DFT results

* SiO2 on Si(001) (model 2), Si atom (bonded to 3 Si at 2.35 to 2.41 Å; 0.0 Å from the defect's centre; 0.9 Å into the Si from the interface) at a Si dangling bond (backed by three Si, a model of the Pb1 centre) (charge -1; 0.9 Å into the Si from the interface) in a stack: HSE06 hybrid DFT (remark: one small model of the interface) ground-state IAO charge of Si -0.38 e